wurtzite AlN [P63mc], Ni on Al's site, charge -2, 1 unpaired electron, no free-carrier scattering, 1e20 defects/cm³, averaged over directions by PBEsol (partly with r2SCAN force constants) + T-matrix and Boltzmann transport (remark: the same calculation in r2SCAN missed its lab check on dopants that give free carriers; the defect's scattering is probably a little low; leaves out scattering by the defect's spin or reorientation; sensitive to a small gap between the defect's levels) → phonon thermal conductivity at 200 K 158 W/m·K, phonon thermal conductivity at 400 K 92.2 W/m·K, phonon thermal conductivity at 600 K 67.8 W/m·K